First-principles data

Formula & Case & Functional & Remark & Result \\
\hline
N/Si(100), coverage 10.2 N nm⁻², adsorbed on the clean p(2×2) buckled-dimer reconstruction & reaction N(g) → N(surface), 1.18 nm² cell & HSE06//r2SCAN+rVV10 & r2SCAN+rVV10 missed its lab check on metals; a rebuilt layer, which a real surface needn't reach & mean reaction energy (from zero up to this coverage) -6.27 eV \\
initially bare rutile SnO₂(110) surface at HF coverage of 0.8 nm⁻² & reaction HF(g) → HF(surface, split or whole), 1.29 nm² cell & RPBE//r2SCAN+rVV10 & not checked against measurements; sensitive to the slab's thickness & mean reaction energy (from zero up to this coverage) -1.49 eV \\
initially bare Rh(111), after adsorbing 4.0 I per nm² & reaction I(g) → I(surface), 0.75 nm² cell & rev-vdW-DF2//r2SCAN+rVV10 & r2SCAN+rVV10 missed its lab check; r2SCAN+rVV10's magnetism here may be an artefact & mean reaction energy (from zero up to this coverage) -3.32 eV \\
O-adsorbed cubic TaN(100) (θ = 7.8 O/nm², initially adsorbate-free surface) & reaction H2O(g) → O(surface) + H2(g), 0.77 nm² cell & r2SCAN+rVV10 & not checked against measurements; a rebuilt layer, which a real surface needn't reach; r2SCAN+rVV10's magnetism here may be an artefact; the starting surface has a lower form & mean reaction energy (from zero up to this coverage) -1.92 eV \\
initially bare 4H-SiC(11-20), after adsorbing 11.2 F per nm² & reaction HF(g) → F(surface) + 1/2 H2(g), 1.07 nm² cell & HSE06//r2SCAN+rVV10 & r2SCAN+rVV10 missed its lab check on metals; a rebuilt layer, which a real surface needn't reach & mean reaction energy (from zero up to this coverage) -1.53 eV \\
diamond(111), with one H on each top C atom, after replacing 1.1 H per nm² by F & reaction H(surface) + 1/2 F2(g) → F(surface) + 1/2 H2(g), 0.88 nm² cell & HSE06//r2SCAN+rVV10 & r2SCAN+rVV10 missed its lab check on metals & mean reaction energy (from zero up to this coverage) -2.06 eV \\
rearranged form of bare β-Si3N4(0001), after adsorbing 12.0 Cl per nm² & reaction Cl(g) → Cl(surface), 1.50 nm² cell & r2SCAN+rVV10 & not checked against measurements; a rebuilt layer, which a real surface needn't reach; its edge-sharing tetrahedra may be unusually reactive & mean reaction energy (from zero up to this coverage) -2.88 eV \\
Cl/Ir(100) with 6.8 Cl atoms nm⁻² adsorbed on the originally clean surface & reaction 1/2 Cl2(g) → Cl(surface), 1.18 nm² cell & r2SCAN+rVV10 & this method missed its lab check & mean reaction energy (from zero up to this coverage) -2.31 eV; mean reaction energy (from 3.4 per nm² up to this coverage) -2.27 eV \\
rearranged form of bare C54-TiSi2(001), after adsorbing 5.1 N per nm² & reaction NH3(g) → N(surface) + 3/2 H2(g), 1.57 nm² cell & RPBE//r2SCAN+rVV10 & not checked against measurements; a rebuilt layer, which a real surface needn't reach & mean reaction energy (from zero up to this coverage) -0.19 eV \\
α-quartz SiO₂(0001) surface bearing 9.7 geminal silanols per nm², with 9.7 OH per nm² then replaced by Cl & reaction OH(surface) + HCl(g) → Cl(surface) + H2O(g), 1.44 nm² cell & HSE06//r2SCAN+rVV10 & not checked against measurements; a rebuilt layer, which a real surface needn't reach & mean reaction energy (from zero up to this coverage) 0.45 eV; mean reaction energy (from 6.3 per nm² up to this coverage) 0.46 eV \\
S/W(110) with 4.7 S atoms nm⁻² adsorbed on the originally clean surface & reaction H2S(g) → S(surface) + H2(g), 0.85 nm² cell & r2SCAN+rVV10 & this method missed its lab check & mean reaction energy (from zero up to this coverage) -3.25 eV \\
(2×1)-reconstructed Ge(100) with OH/H-capped dimers (one of each per dimer, every OH on the same side of the row) after OH→Cl exchange of 3.1 per nm² & reaction OH(surface) + HCl(g) → Cl(surface) + H2O(g), 1.28 nm² cell & RPA@PBEsol//r2SCAN+rVV10 & r2SCAN+rVV10 missed its lab check on metals & mean reaction energy (from zero up to this coverage) -0.60 eV \\
O/Nb(110) with 6.5 O atoms nm⁻² adsorbed on the originally clean surface & reaction H2O(g) → O(surface) + H2(g), 0.92 nm² cell & RPBE//r2SCAN+rVV10 & r2SCAN+rVV10 missed its lab check & mean reaction energy (from zero up to this coverage) -2.05 eV \\
Cl/Au(111) with 4.6 Cl atoms nm⁻² adsorbed on the originally clean surface & reaction HCl(g) → Cl(surface) + 1/2 H2(g), 0.87 nm² cell & rev-vdW-DF2//r2SCAN+rVV10 & r2SCAN+rVV10 missed its lab check & mean reaction energy (from zero up to this coverage) -0.16 eV \\
hydroxylated monoclinic ZrO2(001), with 7.5 bridging OH per nm², after adsorbing 7.5 HCl per nm² & reaction HCl(g) → HCl(surface, split or whole), 1.07 nm² cell & RPBE//r2SCAN+rVV10 & not checked against measurements; a rebuilt layer, which a real surface needn't reach & mean reaction energy (from zero up to this coverage) -0.30 eV; mean reaction energy (from 5.6 per nm² up to this coverage) 0.23 eV \\
Cl/Pd(111) with 1.3 Cl atoms nm⁻² adsorbed on the originally clean surface & reaction HCl(g) → Cl(surface) + 1/2 H2(g), 0.79 nm² cell & rev-vdW-DF2//r2SCAN+rVV10 & r2SCAN+rVV10 missed its lab check; its electronic state is in doubt; r2SCAN+rVV10's magnetism here may be an artefact & mean reaction energy (from zero up to this coverage) -0.99 eV \\